formula, space group, system, method, remark, result
cubic MgHg3S4, No. 215, -, rSCAN, doubtful: it includes the strain energy of another functional's geometry, enthalpy of formation -0.61 eV/atom
cubic LiScRhSb, No. 216, -, SevenNet-0 (machine-learned potential), -, bulk modulus B 115 GPa
monoclinic CuZnAlSe3, No. 8, -, SevenNet-l3i5 (machine-learned potential), -, V/N 22.7 Å3/atom
Ge3As2Sb, C2/m, +1.5% biaxial strain in the (001) plane, HSE06+D3, -, unit-cell edge length a 16.57 angstrom; b-axis length 3.945 angstrom; c 9.896 angstrom; mass per unit volume 5.183 g/cm3; mean nearest-neighbor separation 2.483 angstrom; shortest Ge–neighbor distance in the first coordination shell 2.438 angstrom